Calculated properties

## monoclinic WMo2CrC4 (space group Cm)
LDA results
remark: doubtful: it includes the strain energy of another functional's geometry
energy relative to the Pmm2 order with 44% unlike pairs: 3.283 meV/atom